Simulation summary

amorphous phase of In-Ga-Zn-O with 1:2:1 cation stoichiometry, In atom (bonded to 5 O at 2.02 to 2.25 Å), pristine, quenched model 6 by LAK on r2SCAN geometries (remark: such values missed their lab check, which had only other elements; a learned potential made the glass) → nuclear quadrupole interaction constant C_Q(¹¹⁵In) -232 MHz
B atom dissolved interstitially in amorphous TaC, largest interstitial voids as initial sites, relaxed, arithmetic mean over sites by DFT (r2SCAN) (remark: this method missed its lab check; a learned potential made the glass; the glass settled further at some sites; single hops understate the barrier to diffusion) → minimum migration energy for one hop 0.87 eV, solution energy at the saddle point of the lowest-barrier hop, relative to bulk B 1.11 eV